Calculated properties

Within r2SCAN, Nb3Ni2Si [Fd-3m] is found to have an absorption of a small sphere in water (400 to 700 nm) of 12 μm²/μm³ and an absorption of a small sphere in water (700 to 1350 nm) of 4.3 μm²/μm³.
When H1 N1 S7 (Pnma) is measured, the formation enthalpy is 89.3 kJ/mol (298 K). Within r2SCAN+rVV10, H1 N1 S7 [Pnma] is found to have an energy of formation of 0.0 eV per atom.
Y5O4F7 [C2] was studied in r2SCAN, where its mean electron mass equals 2.20 electron masses.
Within r2SCAN, Cu2 Ga4 Ti3 [C2/m] is found to have a states at the Fermi level of 0.46 per eV per atom.
Within r2SCAN, La1 Rh1 Sn3 [P2/m] is found to have a field gradient Vzz (La) of 4.44 ×10²¹ V/m², a field gradient's asymmetry (La) of 0.63, a quadrupole coupling size (La) of 22.1 MHz, a highest NQR line (La) of 4.54 MHz, a field gradient Vzz (Rh) of -3.03 ×10²¹ V/m² and a field gradient's asymmetry (Rh) of 0.13.
Within HSE06, Ba3 Bi2 Mg2 Sb2 [C2/m] is found to have a computed band gap with spin-orbit coupling of 0.00 eV.
Within r2SCAN, B10 Ca2 Ni1 [Pbam] is found to have an absorption of a small sphere in water (400 to 700 nm) of 15 μm²/μm³ and an absorption of a small sphere in water (700 to 1350 nm) of 2.6 μm²/μm³.
Within r2SCAN, Pt8 Ru1 [I4/mmm] is found to have a colour CIELAB (L*) of 89, a colour CIELAB (a*) of 0.00, a colour CIELAB (b*) of 3 and a colour CIELAB (C*) of 3.
Experimentally, Na6 P4 Pb3 S16 (β, cubic) has a band gap of 2.57 eV. Na6 P4 Pb3 S16 [R3m] was studied in r2SCAN+SOC, where its r2SCAN gap with the coupling equals 2.33 eV.
Bi3 O7 Sb1 [C2221] was studied in r2SCAN, where its energy above hull equals 34 meV/atom, its cohesive energy equals 4.05 eV/atom, its density equals 8.78 g/cm³ and its formation energy with spin-orbit coupling equals -1.247 eV/atom.
La2Ag3In4Al [P-4m2] was studied in r2SCAN, where its energy of formation equals -0.4 eV per atom.
Ca2 N4 W1 Zn1 [Pmn21] was studied in r2SCAN, where its hole mass (along b) equals 3.2 m_e, its hole mass (along c) equals 7.3 m_e and its hole mass (along a) equals 7.7 m_e.
Ba3 Nb2 O9 Sr1 [P63/mmc] was studied in r2SCAN, where its hole mass (in the ab plane) equals 2.1 m_e.
Within r2SCAN, O12 Sc4 Ti3 [P-1] is found to have a mean Bader basin volume (Sc) of 8.3 Å³, a mean Bader basin volume (Ti) of 7.1 Å³ and a mean Bader basin volume (O) of 12.5 Å³.
Al4 Au1 Ba2 Si3 [P-4m2] was studied in r2SCAN, where its electrons per atom (filled shells, Ba 5p) equals 5.9, its band centre from the Fermi level (filled shells, Ba 5p) equals -13.83 eV, its electrons per atom (filled shells, Au 5d) equals 9.6, its band centre from the Fermi level (filled shells, Au 5d) equals -5.34 eV, its electrons per atom (filled shells, Al 3p) equals 2.2 and its band centre from the Fermi level (filled shells, Al 3p) equals -4.11 eV.
YAg8Ga4 [I4/mmm] was studied in r2SCAN, where its field gradient Vzz (Y) equals -0.66 ×10²¹ V/m², its field gradient's asymmetry (Y) equals 0.00, its field gradient Vzz (Ga) equals -2.41 ×10²¹ V/m², its field gradient's asymmetry (Ga) equals 0.27, its quadrupole coupling size (Ga) equals 9.95 MHz and its highest NQR line (Ga) equals 5.03 MHz.
Within r2SCAN, Ga1 Ru4 Ti5 [P4/mmm] is found to have a unscreened plasma energy of free electrons of 2.88 eV, a least unscreened plasma energy over polarisations of 2.05 eV, a lowest plasmon of 12.90 eV, a sunlight absorbed by an opaque piece of 43 %, a daylight through a 10 nm film of 12 % and a width of hyperbolic range of 0.00 eV.
Au3 Ba2 Bi4 Mg1 [P-4m2] was studied in r2SCAN+rVV10, where its energy of formation equals -0.6 eV per atom.
Within HSE06, K3TaPo4 [I-43m] is found to have a computed band gap of 1.5 eV.
Within r2SCAN+rVV10, Br6 Li1 Rb1 Sr2 [R3] is found to have an energy above hull of 90 meV/atom, a cohesive energy of 3.66 eV/atom and a density of 3.54 g/cm³.
Ba2Pt2In [C2/c] was studied in r2SCAN, where its nearest neighbours (Pt–Pt) equals 2.77 Å, its nearest neighbours (Pt–In) equals 2.82 Å and its nearest neighbours (Ba–Pt) equals 3.30 Å.
Within r2SCAN+SOC, C10H18N4O2 [P21212] is found to have a valence spin splitting of 0.00 meV and a conduction spin splitting of 1 meV.
Ag3 In4 Mg1 Sr2 [P-4m2] was studied in r2SCAN, where its plasma frequency equals 5.44 eV, its rms Fermi velocity equals 7.48 ×10⁵ m/s, its resistivity times mean free path equals 13.0 ×10⁻¹⁶ Ω m², its lowest plasma frequency equals 4.57 eV, its highest plasma frequency equals 5.83 eV and its resistivity times mean free path along best axis equals 11.0 ×10⁻¹⁶ Ω m².
Within r2SCAN+rVV10, Gd1 P1 S2 Se2 [P-1] is found to have an electron mass (at 15° from the normal to the ac plane) of 0.62 m_e, an electron mass (at 5° from a) of 1.3 m_e and an electron mass (at 15° from c) of 2.1 m_e.